DFT results

- IrAl (CsCl prototype), Σ5 (310)[001] symmetric tilt GB, Mg on Al site, substituting on the most compressed Al site, one solute atom per 0.85 nm²: DFT-r2SCAN (remark: not checked against measurements) segregation energy relative to a substitutional site in bulk IrAl (negative = favorable segregation) 0.71 eV
- Al-site Ir at the coincidence interface of IrAl(110) on O-terminated α-quartz SiO2(0001), one antisite atom per 1.27 nm², matched at 10:6 surface cells, rotated by 0°, SiO2 strained by 1.4% and -0.6%: DFT-r2SCAN (remark: not checked against measurements; an idealized interface, with no sites tried inside the SiO2; the partner has distorted; the host has moments that may be an artifact) lowest segregation energy, referenced to a substitutional site in bulk IrAl (negative values favour segregation) -0.97 eV